crystal  space group  system  functional  remark  result
Al substituting for Si at the coincidence interface of C54 TiSi2(001) with two sheets of graphene  -  substituting for Si 2.0 Å from the interface plane, one solute atom per 0.59 nm², matched at 1:4 surface cells, rotated by 0.1°, graphene strained by -2.8% and -3.4%, with a the shortest axis and c the longest  r²SCAN+rVV10  not checked against measurements; an idealized interface, with no sites tried inside the graphene  energy of the segregated solute minus that of the solute on a substitutional site in bulk TiSi2 -0.58 eV
rhombohedral MoS2  -  Pd_i  r²SCAN+rVV10 with HSE06 band edges  not converged with the cell's size; a lower state may be missing; less sure for a partly filled d or f shell; a charge may not be stable  (0/1+) level relative to the valence band maximum 0.02 eV; (0/1+) level's depth below the conduction band minimum 1.40 eV
Si  -  Ge_Si–N_i complex, overall spin moment 0 μB when the defect charge is +1, 1 μB when it is 0  HISS  such values missed their lab check  vertical emission energy for radiative capture of an electron by the defect in charge state +1 0.63 eV; vertical optical transition energy for electron ionization at q = 0 0.94 eV; vertical transition energy for radiative hole capture, initial charge state 0 0.48 eV; vertical hole photoionization energy of the defect in charge state +1 0.79 eV
a-SiO2 surface at a coverage of 4.1 OH/nm²  -  band of the antisymmetric C-H stretch of CH2 bonded to two C (mixed with the antisymmetric C-H stretch of CH2 bonded to C and Si; antisymmetric C-H stretch of CH3 bonded to C; one mode per cell) at the reacting site after the step O-H* + O-Si(nPr)Cl2* → (O)2Si(nPr)Cl* + HCl (earlier: Si(nPr)Cl3 binds at O-H and loses Cl as HCl), 1.5 nm² supercell  rev-vdW-DF2  not checked against measurements; one small patch, and a learned potential made the glass; the product may have lower forms  absolute IR intensity A per cell (E-field perpendicular to the surface) 0.0 km/mol
cubic Y2O3  Ia-3  Si on Y's site next to interstitial H, charge +2, on the Y site with 6 O at 2.25 to 2.33 Å, atom: Y with 6 O at 2.22 to 2.45 Å and 1 H at 2.33 Å, 2.3 Å from the defect  PBEsol ΔSCF on r²SCAN geometries  such values missed their lab check, which had only other elements  yttrium 3d core-electron binding energy minus its value at the same site in the defect-free lattice 0.73 eV; Y 3d core-level shift with respect to the site-averaged pristine bulk value 0.70 eV
β-Si3N4  -  C_Si–C_Si complex, overall spin moment 1 μB when the defect charge is -1, 0 μB when it is -2, metastable arrangement when it is -1  DD-r²SCAN  one charge is never the lowest (negative U)  (2-/1-) level relative to the valence band maximum 2.03 eV; (2-/1-) level's depth below the conduction band minimum 4.92 eV
In on P's site near the interface of pseudomorphic In0.5Ga0.5As on InP(001)  -  2.1 Å into the InP from interface 1, at a site bonded to 4 In  HSE06  one site in one model; one charge is only metastable; this method missed its lab check  trap energy ET − Ev in In0.5Ga0.5As band-edge reference, vertical transition +2 → +1 0.09 eV; lattice relaxation energy following the vertical +2 → +1 transition 0.24 eV; trap energy ET − Ev in In0.5Ga0.5As band-edge reference, vertical transition +1 → +2 -0.24 eV; lattice relaxation energy following the vertical +1 → +2 transition 0.09 eV; mass-weighted structural difference between the equilibrium geometries in charge states +2 and +1 3.8 amu^½ Å
HfSiO4  I41/amd  P on Si's site next to interstitial H, charge -2, atom: Si with 1 H at 1.55 Å, 4 O at 1.73 to 1.78 Å and 1 P at 2.30 Å, 1.5 Å from the defect  r2SCAN  -  Si Bader charge q (ground state) 3.10 e; change in Si Bader charge relative to the perfect crystal -0.09 e
gas-phase dissociation Te(tBu)Cl → Te(tBu) + Cl  -  -  PBE0-D3(BJ)//ωB97X-D3(BJ)  not checked against measurements  energy required to break the bond at T = 0 K 2.76 eV
gaseous AlI  -  name: aluminium monoiodide  binary-encounter-Bethe (BEB) theory on Hartree-Fock orbitals with an ωB97M-V threshold  this method missed its lab check  maximum of the total ionization cross section σ_ion(E) for electron collisions 9.44 Å²
glassy InGaZnO4  -  reaction In-O + NH3 → In-NH2 + H-O of one molecule with one In-O bond, arithmetic mean across 3 typical bonds  PBE0-D3(BJ) on r²SCAN+rVV10 geometries  barely checked against measurements; a learned potential made the glass; probably about 0.2 eV too low, to judge by coupled cluster on molecules; the search is unsure in glasses with a metal; at some sites the attacked bond doesn't fully break  saddle-point energy (isolated molecule + pristine glass taken as zero) 2.06 eV
O-modified Ru(0001) (15.9 O nm⁻² added to the bare surface)  -  recoil ejection of O from the surface, outermost O atom with 3 O-Ru bonds to the surface, recoil along the outward surface normal, 0.76 nm² cell, 0 K  r²SCAN molecular dynamics  this method missed its lab check on differences between elements' cohesive energies; from the kinematics of one elastic head-on hit from behind, so not a sputtering threshold  lowest helium-ion bombardment energy capable of producing the threshold recoil 7.44 eV; lowest neon-ion bombardment energy capable of producing the threshold recoil 4.83 eV; lowest argon-ion bombardment energy capable of producing the threshold recoil 5.83 eV; lowest krypton-ion bombardment energy capable of producing the threshold recoil 8.85 eV; lowest xenon-ion bombardment energy capable of producing the threshold recoil 12.3 eV; incident e⁻ energy at the onset of ejection by direct momentum transfer 33.6 keV
MgO  -  B_Mg, overall spin moment 0 μB when the defect charge is +1, 1 μB when it is 0  HSE06  -  (0/1+) level relative to the valence band maximum 5.69 eV; (0/1+) level's depth below the conduction band minimum 0.85 eV
additional lanthanum atom in the amorphous GeO2 matrix  -  charge state 0, averaged over the lowest-energy site in each cell  r2SCAN  not checked against measurements; a learned potential made the glass; charge or spin leaves the guest in some cells  heat of solution relative to bulk La -5.00 eV; E_sol (ref. free La atom) -8.93 eV
SiC  F-43m, cubic  interstitial Al at the core of the pure-edge Lomer dislocation with Si core atoms, Burgers vector 1/2⟨110⟩, line along ⟨110⟩, glide plane (001), core structure: 5/7 ring, one defect per 12.3 Å of line  r2SCAN  this method missed its lab check in Si; the crystal between the cell's cores is strongly sheared  dislocation binding energy for a Fermi level 0.34 eV above the valence band maximum, positive if attractive 3.20 eV; dislocation binding energy for a Fermi level 1.66 eV above the valence band maximum, positive if attractive 5.41 eV
amorphous In-Ga-Zn-O (In:Ga:Zn = 5:1:3)  -  O atom (bonded to 2 In and 2 Zn at 1.97 to 2.06 Å), defect-free, melt-quenched sample 6  LAK on r²SCAN geometries  such values missed their lab check; a learned potential made the glass  NQCC C_Q for ¹⁷O -1.75 MHz